First-principles data

F-terminated m-HfO2(-111) (18.3 F nm⁻²), surface Hf atom (bonded to 4 F and 4 O; 2.3 Å below the adsorbate-free surface's top heavy atom) beside intact adsorbed MeOH, θ = 0.76 nm⁻² by r2SCAN on r2SCAN+rVV10 geometries (remark: the surface is metastable, as it has a lower form; a bond of the surface opens) → ground-state QTAIM charge of Hf 2.74 e, Bader charge of Hf with the core hole (hole charge included) 2.93 e